Simulation summary

Calculations on the reaction butanal → C4H7O* + H* (as an enolate) on amorphous MoO3 with 4.1 OH per nm² (a model of molybdenum's native oxide) (1.46 nm² cell) with r2SCAN+rVV10 (remark: one patch of a glass that a learned potential made) yield a Bader charge of the reacting Mo atom at the transition state of 2.76 e, a Bader charge of the reacting C atom at the transition state of -0.13 e and a Bader charge of the reacting H atom at the transition state of 0.38 e.
With r2SCAN+rVV10, we obtain for the reaction MoO2Br2 → MoO2Br* + Br* on clean Pt(111) (1.07 nm² supercell) (remark: its electronic state is in doubt) a Bader charge of the reacting Mo atom at the transition state of 2.20 e and a Bader charge of the reacting Br atom at the transition state of -0.30 e.